Simulation summary

Task: estimate the optB86b-vdW result for MgPdSi2S6 (C2/m).
Answer: magnetic moment 0.0 μ_B/atom

Q: What does DFT-r2SCAN give for Bi4PbTi3Rb (P6/mmm)?
A: The magnetic moment is 0.2 μ_B/atom.